Computed values

We ran r2SCAN meta-GGA on an added nitrogen atom in amorphous Ta75Si25 (mean across supercells) (remark: not checked against measurements; the glass itself settled at a site, which makes this unsure; a most stable site has a host atom moved to another place, and a lower one may have been missed; a learned potential made the glass) and found that its zero-point energy correction to E_sol at the most stable site, N2(g) reference is 0.02 eV and its zero-point correction to the activation energy of diffusion is -0.03 eV.